Calculated properties

We ran r2SCAN+rVV10 on monoclinic Sn₂AgSe₃ (C2/m, No. 12) and found that its density is 6.71 g/cm³, its energy above competing phases is 30 meV/atom, its cohesive energy is 3.40 eV/atom and its states at Fermi level is 0.42 per eV per atom.

We ran r²SCAN on tetragonal Al₃Fe₄Mn (P4/mmm, No. 123) and found that its density is 5.82 g/cm³, its energy above competing phases is 107 meV/atom, its cohesive energy is 4.23 eV/atom and its states at Fermi level is 0.46 per eV per atom.

When Hf7MoO16 (Fm-3m) is calculated with r2SCAN0, the density is 10.51 g/cm³ and the energy above competing phases is 65 meV/atom.

When rhombohedral Tm₄N₃Se (R3̄m, No. 166) is calculated with HSE06, the density is 10.63 g/cm³ and the energy above competing phases is 31 meV/atom.

We ran r²SCAN on hexagonal NiTh₂P₂ (P6₃/mmc, No. 194) and found that its density is 9.30 g/cm³, its energy above competing phases is -12 meV/atom, its cohesive energy is 6.15 eV/atom and its states at Fermi level is 0.26 per eV per atom.

When orthorhombic CdPd₃La₂ (Pmc2₁, No. 26) is calculated with r²SCAN, the density is 8.71 g/cm³, the energy above competing phases is 27 meV/atom, the cohesive energy is 4.31 eV/atom and the states at Fermi level is 0.46 per eV per atom.

When monoclinic SnAu₂CdSe₃S (Cm, No. 8) is calculated with r2SCAN+rVV10, the density is 7.17 g/cm³, the energy above competing phases is 132 meV/atom and the cohesive energy is 3.20 eV/atom.

When AgIn2AsSe2 (I-4m2) is calculated with r²SCAN, the density is 5.59 g/cm³, the energy above competing phases is 10 meV/atom, the cohesive energy is 3.07 eV/atom and the states at Fermi level is 0.00 per eV per atom.